| crystal | space group | theory | result |
|---|---|---|---|
| Ag₁₂TeO₇ | R-3 | DFT-r2SCAN | resistivity times mean free path along worst axis 39.1 ×10⁻¹⁶ Ω m² |
| NbIr8 | I4/mmm | DFT-r2SCAN | unscreened plasma energy of free electrons 5.62 eV; least unscreened plasma energy over polarisations 5.30 eV; lowest plasmon 13.78 eV; plasmonic quality −ε1/ε2 at 633 nm 0.19; sunlight absorbed by an opaque piece 27 %; daylight through a 10 nm film 10 % |